| Compound | Symmetry | System | Theory | Remark | Result |
|---|---|---|---|---|---|
| a-InGaO (In:Ga = 1:2) | - | Ga atom (bonded to 4 O; 3.02 Å from the defect) at an O vacancy (charge 0; the missing O was bonded to 3 Ga; nearest metals Ga at 1.5 Å, Ga at 1.5 Å, Ga at 2.4 Å, Ga at 3.0 Å and Ga at 3.0 Å) | r²SCAN | not checked against measurements; a learned potential made the glass; with the core hole its sign may differ | initial-state Ga 1s core-level binding energy shift relative to the Ga average in the defect-free film -0.07 eV; ΔE_B(Ga 1s, initial state) with respect to the same site in the defect-free cell 0.01 eV |
| amorphous In-Ga-Zn oxide (In:Ga:Zn = 2:1:2) | - | O atom (bonded to 2 In, 1 Ga and 1 Zn at 1.93 to 2.20 Å), defect-free, quenched sample 7 | r²SCAN | such values missed their lab check; a learned potential made the glass | ¹⁷O quadrupole coupling constant (C_Q) -3.37 MHz; quadrupole asymmetry parameter η 0.39 |
| oxidation of the Si-Si bond in the silicon cluster model Si(SiH₃)(OH)₂-SiH₃ by Cl₂ in aqueous solution | - | 3 further explicit waters, etchant at 1 mol/L, one-step oxidation | LC-ωPBE-D3(BJ)/SMD//B3LYP-D4 | this method missed its lab check | Gibbs free energy barrier at 25 °C (largest rise from the reactants or any preceding minimum) 79.5 kJ/mol; log10 of the per-bond transition state theory rate in s⁻¹ at 25 °C in 1 M etchant -1.1 |
| reaction MoCp(CO)2(NO)* → MoCp(CO)2* + NO* on Mo(110) precovered with 6.8 O per nm² | - | 1.75 nm² cell | optB88-vdW//rev-vdW-DF2 | the same calculation in rev-vdW-DF2 missed its lab check on clean surfaces' barriers; an adsorbed state may be short-lived; only an estimate, as no saddle converged | activation energy from the adsorbed reactant 1.03 eV |
| Si dangling bond (backed by two Si and one O) near the interface of SiO2 on Si(001) under 1.5% biaxial compression | - | 0.7 Å into the Si from interface 2, total charge 0, reaction: Si• + H2 → Si-H + H | HSE | one path at one site in one model; this method missed its lab check | reaction energy ΔE_r with non-interacting reactants and non-interacting products 1.24 eV |
| solid Cr(C7H5F3)(C7H5N) (C7H5F3 has SMILES FC(F)(F)c1ccccc1, C7H5N has SMILES N#Cc1ccccc1) | - | molecular crystal, space group P21/c, 4 formula units per primitive cell | rev-vdW-DF2 | this method missed its lab check on differences between like compounds | ΔZPE of sublimation -2.9 kJ/mol |
| isolated Sn adatom on a 1T-SnS₂ monolayer | - | unreacted with the surface | rev-vdW-DF2 | the same calculation in r2SCAN+rVV10 missed its lab check; the program warned about an electronic state | adatom adsorption energy vs. free atom, sign chosen so that positive means bound 2.87 eV |
| Ti2AlC | P63/mmc | F trapped at a vacancy of C, F next to 6 Ti | r²SCAN | - | F vibrational energy ħω (lowest of three modes, frozen host lattice) 34 meV; F vibrational energy ħω (middle of three modes, frozen host lattice) 43 meV; ħω_max of the three F modes (fixed host) 43 meV |
| a-InZnO (In:Zn = 1:2) | - | O atom (bonded to 3 In and 1 Zn; 2.36 Å from the defect) at an O vacancy with two H 4.3 Å away (charge 0; as two H on metals; the missing O was bonded to 4 In; the metals nearest to the vacant site are In at 2.2 Å, In at 2.7 Å, In at 2.7 Å, In at 2.9 Å and Zn at 3.0 Å) | HSE06 on r²SCAN geometries | such values missed their lab check; a learned potential made the glass; includes a lasting rearrangement of the glass | ¹⁷O quadrupole coupling constant (C_Q) 2.70 MHz |
| Si2H6 adsorbed on Si-terminated NbSi2(10-12) precovered with 13.7 Si per nm² | - | 1.53 nm² cell | r²SCAN+rVV10//rev-vdW-DF2 | the same calculation in rev-vdW-DF2 missed its lab check on clean surfaces; an adsorbed state may be short-lived; it may split as it lands; the layer has a lower arrangement that the search missed; it binds differently on the clean surface | change in adsorbate binding energy from the clean surface (positive = weakened, negative = strengthened) 0.58 eV |
| a-InGaO (In:Ga = 3:1) | - | In atom (bonded to 5 O at 2.07 to 2.26 Å) (the higher in coupling of 2 such), defect-free, quenched sample 8 | r²SCAN | such values missed their lab check, which had only other elements; a learned potential made the glass | indium-115 quadrupolar coupling C_Q 198 MHz; quadrupole asymmetry parameter η 0.71 |
| reaction H₂* → 2 H* on Al-terminated Al₃Ta(110) precovered with 15.8 Ta per nm² | - | 1.4 nm² cell | optB88-vdW//rev-vdW-DF2 | the same calculation in rev-vdW-DF2 missed its lab check on clean surfaces' barriers | activation barrier for the back reaction starting from separately adsorbed products 1.87 eV; transition-state energy referenced to the vapor-phase reactant -0.34 eV |
| hexagonal MoP | P-6m2, hexagonal | nickel diffusing by the vacancy mechanism, on Mo's site, paired with a vacancy of Mo | optB86b-vdW on r²SCAN geometries | not checked against measurements | E_b(solute–vacancy), with E_b > 0 for attraction 0.11 eV |
| Cl-covered Ge(110) | - | neutral N atom on Ge's site, 1.36 nm² cell | rev-vdW-DF2//r²SCAN+rVV10 | r2SCAN+rVV10 missed its lab check; includes the strain of a crowded layer | ΔE_seg from layer 6 to layer 2, negative when the atom prefers layer 2 -0.68 eV; energy change on moving the atom from the sixth layer to the third layer -0.21 eV; segregation energy to the 4th atomic layer from the 6th (negative = energetically favored) -0.11 eV; segregation energy from the sixth atomic layer to the top atomic layer, with that site's Cl released to the gas as ½ Cl₂ (negative if favourable) -0.64 eV |
| Al3Ti | I4/mmm | free-standing 2.88 nm thick (101) film, D022 structure, 33 atomic layers, both faces Al-terminated and cut 0.87 Å above the next Al layer, 300 K, current along [1-1-1] | PBEsol on rescaled r²SCAN geometries | not checked against measurements | ballistic conductance per unit width at E − E_F = -0.2 eV 19.3 G₀/nm; ballistic conductance per unit width at E − E_F = -0.1 eV 17.4 G₀/nm; ballistic conductance per unit width at E − E_F = +0.1 eV 13.7 G₀/nm; ballistic conductance per unit width at E − E_F = +0.2 eV 11.3 G₀/nm |
| α-In₂Se₃-type monolayer of AlGaSe₃ (Se-Al-Se-Ga-Se from the bottom) | - | relaxed from a polar start, fourfold metal below and sixfold above | r²SCAN+rVV10 | not checked against measurements; another form is lower than the polar one | shortest aluminum–selenium distance for 4-coordinate aluminum 2.30 angstrom; maximum Al–Se bond length for Al with coordination number 4 2.44 angstrom; shortest gallium–selenium distance for 6-coordinate gallium 2.50 angstrom; maximum Ga–Se bond length for Ga with coordination number 6 2.72 angstrom |
| β-Si₃N₄ | P6₃/m, hexagonal | complex formed by a phosphorus atom occupying a silicon lattice site and oxygen at an interstitial site, net spin 1 μB at charge 0 and 0 μB at charge -1 | r²SCAN + one-dimensional multiphonon theory with HSE06 coupling | it has rearranged away from the named sites; from an extrapolated curve; other routes probably dominate; near or past the s-wave limit, so it only shows fast capture; such values missed their lab check badly, and real capture can be far faster | σ_p(T = 300 K) for direct multiphonon capture of a hole at a defect of charge -1 8.5e-14 cm² |
| wurtzite GaN co-doped with Be (16.7% of cation sites) and Hf (16.7% of cation sites) | - | stress-free, one quasi-random Ga32Be8Hf8N48 cell | GGA-PBEsol | not checked against measurements | a 3.202 angstrom; lattice constant c 5.078 angstrom |
| clean Rh(111) | - | band of the antisymmetric Mo-F stretch of F bonded to Mo and Rh (the lower in wavenumber of 2 such; one mode per cell) at the reacting site after the step MoF6 → MoF5* + F*, 1.0 nm² cell | r²SCAN+rVV10 | not checked against measurements; the product may have lower forms | IR intensity per cell from the dynamic dipole normal to the surface 0.0 km/mol |
| Ge | Fd-3m, cubic | ordered alloy formed by replacing 1 out of every 16 Ge atoms with Pb, neutral Ge15Pb cell of symmetry F-43m, in shear on (111) along [11-2], other stresses relaxed | HSE06 on r²SCAN geometries | not checked against measurements; a rough estimate, from a coarse k-mesh; earlier instabilities weren't tested | theoretical shear strength estimated at the r2SCAN peak-stress strain 5.44 GPa |
| amorphous In-Ga-Zn-O (In:Ga:Zn = 3:2:1) | - | Ga atom (with a share of the trapped electrons; neighbours O at 1.84, 1.93 and 2.01 Å; nearest metal Zn at 2.39 Å; 1.67 Å from the defect) at an O vacancy with one H 3.5 Å away (charge -1; as H on metal; the missing O was bonded to 1 Ga and 3 Zn; the metals nearest to the vacant site are Zn at 1.5 Å, Ga at 1.7 Å, Zn at 2.0 Å, In at 3.3 Å and Ga at 3.5 Å) | HSE06 ΔSCF on r²SCAN geometries | not checked against measurements; a learned potential made the glass; metals trap two of the electrons, and in HSE06 such forms are almost never as stable as charge +1; without the cell's charged background, about 0.2 eV higher per unit of positive charge | Ga 2p core-level binding energy shift relative to the Ga average in the defect-free film -0.37 eV |
| thermal ALD of Ru on Ru(10-15) from Ru(dmbd)(CO)3, then O3, then H2 | - | doses: 10 Pa for 2 s then 100 Pa for 10 s then 100 Pa for 10 s, with 5 s purges, dmbd: 2,3-dimethylbutadiene | a mean-field microkinetic model on rev-vdW-DF2 (worse than guessing on published processes) | this model missed its lab check; every site acts as a step edge in the model; the precursor already loosens a ligand as it lands; the model has no sink for the precursor's carbon, so any that stays limits growth; self-limited growth | net growth per cycle (GPC) of Ru at 100 °C 3.7 atoms/nm²; net growth per cycle (GPC) of Ru at 200 °C 3.6 atoms/nm²; net growth per cycle (GPC) of Ru at 300 °C 3.2 atoms/nm²; net growth per cycle (GPC) of Ru at 400 °C 3.1 atoms/nm² |
| amorphous In-Ga-Zn-O (In:Ga:Zn = 4:1:1) | - | In atom (neighbours O at 2.14, 2.21, 2.21, 2.21, 2.28 and 2.29 Å; nearest metal Ga at 3.05 Å; 3.4 Å from the defect) at interstitial H (charge +1; as a hydroxyl; nearest metals Zn at 2.3 Å, Ga at 2.5 Å, In at 2.6 Å, In at 3.4 Å and In at 3.4 Å) | r²SCAN | not checked against measurements; a learned potential made the glass; includes a lasting rearrangement of the glass; without the cell's charged background, about 0.2 eV higher per unit of positive charge; with the core hole its sign may differ | initial-state In 1s core-level binding energy shift relative to the In average in the defect-free film 0.17 eV; ΔE_B(In 1s, initial state) with respect to the same site in the defect-free cell -0.28 eV |
| wurtzite AlN co-doped with Ca (16.7% of cation sites) and Zr (16.7% of cation sites) | - | (0001) film at +1% biaxial strain, one quasi-random Al32Ca8Zr8N48 cell, lowest unconstrained path found for polarization reversal in 48 formula units | r²SCAN+rVV10 | - | volume per cation at the transition state 24.63 Å3; transition-state c/a ratio 1.529; calculated band gap (at the transition state) 2.35 eV |